Calculated properties

Formula, Space group, System, Method, Result
cubic Au (gold), Fm-3m, "(111) face, sites: 1", "RPA, on RPBE's structures", COOH adsorption energy (RPA) 0.21 eV; HCOO adsorption energy (RPA) 0.20 eV; RPA adsorption energy difference (COOH minus HCOO) 0.01 eV
monoclinic gold arsenide (Au2As3), C2/m, "(010) face, sites: 1", the study of adsorption in the RPA (on RPBE's orbitals and r2SCAN's structures), COOH adsorption energy (RPA) -0.18 eV